DD-PBE0 on HSE06 geometries predicts that Au substituting for Si (Au_Si) in 3C-SiC [F-43m] (3C polytype, charge -1, spin 1, about C3v symmetry, nucleus: C with 3 Si at 1.83 to 1.85 Å and 1 Au at 2.14 Å, 2.14 Å from the atom with the most spin, mean of 3 alike) (remark: the ground state is unsure) has an isotropic ¹³C hyperfine coupling constant of 15.9 MHz, a dipolar part of the ¹³C hyperfine interaction, (A∥ − A_iso)/2 of 13.9 MHz and a spin density integrated over the atom's Voronoi cell of 0.314 electrons.